Calculated properties

Compound & System & Theory & Remark & Shift of the onset of the O K-edge absorption (relative to the same atom without the defect) [eV] & Shift of the centroid of the O K-edge absorption (relative to the same atom without the defect) [eV] \\
\hline
amorphous InGaZnO4 & O atom (of a hydroxyl; neighbours Ga at 1.89 Å (which has 4 O), Ga at 1.89 Å (4 O); H at 1.005 Å; 1.0 Å from the defect) at interstitial H (charge +1; as a hydroxyl; nearest metals Ga at 2.4 Å, Zn at 2.6 Å, Ga at 2.6 Å, Ga at 3.1 Å and Zn at 3.1 Å) & r2SCAN with half a core hole & such values missed their lab check; a learned potential made the glass & 1.88 & 1.63 \\